Calculated properties

Within RPBE//rev-vdW-DF2, the surface reaction SiI2N(CH3)2_ads → N(CH3)2_ads + SiI2_ads on tetragonal WSi2(112), Si termination (remark: not checked against measurements; a pose with a barely broken bond is lower) is found to have an energy of reaction with all species adsorbed separately of -0.39 eV.